Computed values

Within r²SCAN, Fe12 Ga1 N4 in Im3̄, no. 204 is found to have an atomic volume of 10.9 Å³ per atom. Within r²SCAN, As1 F6 Li3 in C2/m, no. 12 is found to have an atomic volume of 11.4 Å³ per atom. Within GGA-PBE, Li1 S4 Sr1 V1 in I4̄, no. 82 is found to have an atomic volume of 24.0 Å³ per atom. Within r2SCAN+rVV10, Y2Ti2O5S2 in I4/mmm is found to have an atomic volume of 14.7 Å³ per atom.